First-principles data

According to r²SCAN, a (11-20)-oriented surface of K4Zn7Sn6Sb10 (R3m, no. 160) (different surface termination) (remark: may be polar) has a surface energy of 0.45 J/m².

According to r²SCAN, a (211)-oriented surface of Fe2SnS4 (P-42m, no. 111) has a surface energy of 0.45 J/m².

According to r²SCAN, the (11-21) surface of Ba3PbO (P63/mmc) (remark: may be polar) has a surface energy of 0.57 J/m².

At the r2SCAN+rVV10 level, a (01-12)-oriented surface of SiS2F12 (R-3m, no. 166) (remark: perhaps lowered by a distortion) shows a surface energy of 0.14 J/m².

At the r2SCAN+rVV10 level, a (0001)-oriented surface of Ge2Si2BrCl (P-3m1, no. 164) shows a surface energy of 0.10 J/m².

According to PBEsol, a (101)-oriented surface of TiPdPb (Pnma, no. 62) has a surface energy of 1.39 J/m².

At the r2SCAN+rVV10 level, a (0001)-oriented surface of LiHf4S7 (R3m, no. 160) shows a surface energy of 0.17 J/m².

According to r2SCAN+rVV10, a (101)-oriented surface of chalcopyrite MgSiN2 has a surface energy of 2.89 J/m².

At the r2SCAN+rVV10 level, a (102)-oriented surface of Ac2O2Te (I4/mmm, no. 139) shows a surface energy of 0.91 J/m².

According to r2SCAN+rVV10, a (11-20)-oriented surface of Cu2MgTe2 (R-3m, no. 166) has a surface energy of 0.43 J/m².

At the r2SCAN+rVV10 level, a (011)-oriented surface of LiPtSbS3 (P212121, no. 19) shows a surface energy of 0.45 J/m².

According to r²SCAN, a (101)-oriented surface of NaIO3 (Pnma, no. 62) has a surface energy of 0.38 J/m².

At the r2SCAN+rVV10 level, a (0001)-oriented surface of WMoSe2S2 (P-6m2, no. 187) shows a surface energy of 0.20 J/m².

According to r²SCAN, the (0001) surface of Y14N9S5 (R-3m) has a surface energy of 1.73 J/m².

At the r2SCAN+rVV10 level, a (001)-oriented surface of Si6Sb3As (Pm, no. 6) shows a surface energy of 0.19 J/m².

According to r2SCAN+U, a (111)-oriented surface of beta-MnTe2O5 has a surface energy of 0.41 J/m².

At the r²SCAN level, a (20-3)-oriented surface of Na3Zr4Se7 (C2/m, no. 12) shows a surface energy of 0.46 J/m².

At the r²SCAN level, a (10-13)-oriented surface of MgAl3 (P3m1, no. 156) shows a surface energy of 0.84 J/m².

According to r²SCAN, a (11-21)-oriented surface of ScOsGe (P-62m, no. 189) has a surface energy of 1.90 J/m².

According to PBEsol, a (010)-oriented surface of SrGa4ThN6 (Cm, no. 8) has a surface energy of 1.20 J/m².

At the r2SCAN+rVV10 level, a (010)-oriented surface of AgCdBS3 (Cc, no. 9) shows a surface energy of 0.52 J/m².

At the r2SCAN+rVV10 level, the (0001) surface of Na2Ca5Si4S8 (P-3m1) shows a surface energy of 0.27 J/m².

According to r2SCAN+rVV10, a (01-12)-oriented surface of Ag3Au3Ge10P12 (R3m, no. 160) (remark: may be polar) has a surface energy of 1.00 J/m².

At the r²SCAN level, a (100)-oriented surface of ScSbO4 (Cmmm, no. 65) shows a surface energy of 0.78 J/m².